B2GP-PLYP-D3(BJ)//ωB97X-D3(BJ) predicts that the gas-phase dissociation SiF3(OMe) → SiF3 + OCH3 (remark: not checked against measurements) has a 0 K bond dissociation energy of 5.37 eV.

B2GP-PLYP-D3(BJ)//ωB97X-D3(BJ) predicts that the gas-phase dissociation SnH2(NMe3) → SnH(NMe3) + H (remark: not checked against measurements) has a 0 K bond dissociation energy of 2.68 eV.

B2GP-PLYP-D3(BJ)//ωB97X-D3(BJ) predicts that the gas-phase dissociation MeOCH2CH2OMe → CH2OMe + CH2OMe (parent molecule: 1,2-dimethoxyethane) (remark: not checked against measurements) has a 0 K bond dissociation energy of 3.38 eV.

PBE0-D3(BJ)//ωB97X-D3(BJ) gives the gas-phase dissociation NbI3 → NbI2 + I (remark: not checked against measurements) a 0 K bond dissociation energy of 2.97 eV.

B2GP-PLYP-D3(BJ)//ωB97X-D3(BJ) predicts that the gas-phase dissociation MoF2Cl4 → MoF2Cl3 + Cl (remark: not checked against measurements) has a 0 K bond dissociation energy of 1.72 eV.

r2SCAN-D4//ωB97X-D3(BJ) predicts that the gas-phase dissociation CH2CHO → CH2=C=O + H (parent molecule: vinoxy radical) (remark: not checked against measurements) has a 0 K bond dissociation energy of 1.58 eV.

B2GP-PLYP-D3(BJ)//ωB97X-D3(BJ) gives the gas-phase dissociation guan → (CH3)2NCNCH(CH3)2 + NiPr (parent molecule: the neutral radical of the N,N'-diisopropyl-2-dimethylamidoguanidinato ligand) (remark: not checked against measurements) a 0 K bond dissociation energy of 3.12 eV.

r2SCAN-D4//ωB97X-D3(BJ) predicts that the gas-phase dissociation Co2(CO)8 → Co(CO)4 + Co(CO)4 (remark: not checked against measurements; the double hybrid and the other functionals disagree) has a 0 K bond dissociation energy of 1.33 eV.

r2SCAN-D4//ωB97X-D3(BJ) gives the gas-phase bond fission of LaCl3(C2H4) yielding LaCl2(C2H4) + Cl (remark: not checked against measurements) a 0 K bond dissociation energy of 4.62 eV.

PBE0-D3(BJ)//ωB97X-D3(BJ) predicts that the gas-phase dissociation SiF(NMe2)3 → SiF(NMe2)2 + NMe2 (remark: not checked against measurements) has a 0 K bond dissociation energy of 4.11 eV.

r2SCAN-D4//ωB97X-D3(BJ) predicts that the gas-phase dissociation SnH2(AsH3) → SnH2 + AsH3 (remark: not checked against measurements) has a 0 K bond dissociation energy of 0.59 eV.

CCSD(T)//ωB97X-D3(BJ) predicts that the gas-phase dissociation GeF3 → GeF2 + F (remark: not checked against measurements) has a 0 K bond dissociation energy of 2.86 eV.

ωB97M-V//ωB97X-D3(BJ) gives the gas-phase dissociation W(tBu)F5 → WF5 + tBu (remark: not checked against measurements) a 0 K bond dissociation energy of 1.66 eV.

B2GP-PLYP-D3(BJ)//ωB97X-D3(BJ) predicts that the gas-phase dissociation MoCpH(CO)3 → MoCp(CO)3 + H (remark: not checked against measurements) has a 0 K bond dissociation energy of 2.81 eV.

PBE0-D3(BJ)//ωB97X-D3(BJ) gives the gas-phase dissociation GaCpMe2 → GaCpMe + CH3 (remark: not checked against measurements) a 0 K bond dissociation energy of 3.04 eV.

ωB97M-V//ωB97X-D3(BJ) gives the gas-phase dissociation SiH2(NsBu2) → SiH2 + NsBu2 (remark: not checked against measurements) a 0 K bond dissociation energy of 2.76 eV.

PBE0-D3(BJ)//ωB97X-D3(BJ) predicts that the gas-phase dissociation SiMe3Br → SiMe3 + Br (remark: not checked against measurements) has a 0 K bond dissociation energy of 4.25 eV.

B2GP-PLYP-D3(BJ)//ωB97X-D3(BJ) predicts that the gas-phase dissociation SiH(OEt)3 → SiH(OEt)2 + OEt (remark: not checked against measurements; a structure keeps a stray imaginary mode) has a 0 K bond dissociation energy of 5.20 eV.

PBE0-D3(BJ)//ωB97X-D3(BJ) predicts that the gas-phase dissociation NbCl5 → NbCl4 + Cl (remark: not checked against measurements) has a 0 K bond dissociation energy of 2.89 eV.

r2SCAN-D4//ωB97X-D3(BJ) predicts that the gas-phase dissociation Si(OMe)3(OCH2CF3) → Si(OMe)3 + OCH2CF3 (remark: not checked against measurements) has a 0 K bond dissociation energy of 5.07 eV.

ωB97M-V//ωB97X-D3(BJ) gives the gas-phase dissociation SiH2F(NsBu2) → SiH2F + NsBu2 (remark: not checked against measurements) a 0 K bond dissociation energy of 4.22 eV.

PBE0-D3(BJ)//ωB97X-D3(BJ) gives the gas-phase dissociation nPr → C3H6 + H (parent molecule: propyl radical) (remark: not checked against measurements) a 0 K bond dissociation energy of 1.49 eV.

PBE0-D3(BJ)//ωB97X-D3(BJ) gives the gas-phase bond fission of P(O)H2 yielding P(O)H + H (remark: not checked against measurements) a 0 K bond dissociation energy of 2.21 eV.

B2GP-PLYP-D3(BJ)//ωB97X-D3(BJ) gives the gas-phase bond fission of TiCl(OH) yielding Ti(OH) + Cl (remark: not checked against measurements; a ground state's spin is unsure) a 0 K bond dissociation energy of 5.27 eV.